Simulation summary

Task: estimate the r2SCAN meta-GGA result for Br substituting for Te in Sc6OsTe2 (P-62m) (1 in 6).
Answer: substitution energy E_sub 1.1 eV

Q: What does DFT (PBEsol) give for a neutral Au vacancy (next to 12 Au) in Au4Cu (I4/mmm) (25-atom cell, Au-rich)?
A: The energy of formation is 0.6 eV.

Task: estimate the r2SCAN+D3(BJ) result for substitutional Zn on the Ga site (ZnGa) in rhombohedral Ga2Ag2Mg2Ba (R-3m) (1 in 8).
Answer: substitution energy E_sub 0.5 eV

Task: estimate the AM05 result for rhombohedral Pb3Mg2S3Se2 (R-3m).
Answer: harmonic mean of the directional hole effective masses 0.242 m_e

Task: estimate the HSEsol result for orthorhombic Zn2AuPd6 (Fmmm).
Answer: density of states within about 0.2 eV of the Fermi energy 0.316 states/eV per atom

Task: estimate the HSE06 hybrid DFT result for a neutral In vacancy (site 2 of 5) in In5Ga2As7 (R3m) (42-atom cell).
Answer: calculated gap between the highest occupied and lowest unoccupied levels 0.000 eV and largest atomic spin magnetic moment 0.098 Bohr magnetons

Task: estimate the MACE-MPA-0 (machine-learned potential) result for tetragonal SnLu4GeTe2 (I-4).
Answer: Γ-point frequency of the computational cell's topmost phonon branch 180.0 cm⁻¹

Task: estimate the r2SCAN meta-GGA result for a neutral native Hf interstitial (Hf_{i}) in rhombohedral Ga6PtHf (R-3m) (32-atom cell).
Answer: maximum host-atom displacement 0.592 Å

Task: estimate the sX-LDA result for a (110)-oriented surface of tetragonal Ag2SiAs2 (I-42d) (12.0 Å film).
Answer: calculated direct gap E_g,dir 1.399 eV

Task: estimate the SevenNet-0 (machine-learned potential) result for PbSO (P213).
Answer: formation energy -0.3 eV atom⁻¹

Task: estimate the optB88-vdW result for a freestanding sheet of monoclinic ordered HfS1.5Se0.5 (Pm) (1 layer).
Answer: calculated band gap 1.1 eV

Q: What does DFT (PBEsol) give for substitutional Se on the S site (SeS) (site 1 of 2) in tetragonal Sc4SiS3 (I4/mmm) (1 in 12)?
A: The substitution energy E_sub is 0.7 eV.

Q: What does HSEsol give for a neutral vacant Cu site (VCu) in tetragonal Ga2CuSc2 (P4/mbm) (30-atom cell)?
A: The density of states within about 0.4 eV of the Fermi energy is 0.485 states/eV per atom.

Task: estimate the AM05 result for a neutral Ni vacancy in Mo6PtNi (P4/mmm) (32-atom cell, from the pure elements) (remark: doubtful: it includes the strain energy of another functional's geometry).
Answer: energy of formation 3.3 eV

Task: estimate the HSEsol result for tetragonal Ag2Pd9Sc (P4/mmm).
Answer: density of states within about 0.4 eV of the Fermi energy 0.615 states/eV per atom

Task: estimate the PBEsol+DMFT result for substitutional Sn on the S site (Sn_{S}) in 1T-VS2 (P-3m1) (1 in 18).
Answer: largest persistent d-electron local moment in the paramagnet 0.859 Bohr magnetons and maximum equal-time d-shell moment 1.962 Bohr magnetons

Q: What does SevenNet-l3i5 (machine-learned potential) give for CaAg2In (P63/mmc)?
A: The single-crystal elastic constant C44 is 18.46 GPa, the Poisson's ratio ν_H in the Hill approximation is 0.333, the longitudinal sound speed in the polycrystalline material is 3.425 km/s, the v_t (polycrystal) is 1.714 km/s and the Debye temperature (elastic) is 199.3 K.

Task: estimate the DFT (PBEsol) result for a neutral Pd-on-Hg antisite (PdHg) in monoclinic Hg2PdRb2Cl8 (C2/m) (26-atom cell, from the pure elements).
Answer: energy of formation 0.7 eV

Q: What does rev-vdW-DF2 give for a neutral vacant Ba site (VBa) (14-fold site) in monoclinic BiBa4TeO (P21/m) (28-atom cell, from the pure elements) (remark: doubtful: it includes the strain energy of another functional's geometry)?
A: The energy of formation is 0.1 eV.

Task: estimate the HISS result for a (001)-oriented surface of orthorhombic Ni5Ru (Pmmn) (10.0 Å film) (remark: doubtful: it includes the strain energy of another functional's geometry).
Answer: surface energy per unit area 1.8 J m⁻²

Task: estimate the optB88-vdW result for a neutral vacant Pt site (VPt) (next to 3 Ge, 4 Pt and 2 Si) in monoclinic ordered Pt3Ge1.5Si0.5 (C2/m) (30-atom cell, from the pure elements) (remark: doubtful: it includes the strain energy of another functional's geometry).
Answer: energy of formation 0.4 eV

Task: estimate the r2SCAN+rVV10 result for the (010) surface of CdPbAsP (Cc) (12.9 Å film).
Answer: E_vac − E_VBM 5.1 eV

Task: estimate the TM result for a (10-10)-oriented surface of trigonal AgBa2 (P-3m1) (12.3 Å film) (remark: doubtful).
Answer: density of states within about 0.2 eV of the Fermi energy 1.072 states/eV per atom

Task: estimate the HSE06 hybrid DFT result for tetragonal Ga3CuP2Te2 (P-4m2).
Answer: lattice parameter along the a axis 4.026 Å, unit-cell edge length c 11.70 Å, crystal density 5.167 g/cm³, average distance from each atom to its closest neighbor 2.457 Å and mean nearest-neighbour (NN) distance of phosphorus for a coordination number of 4 2.404 Å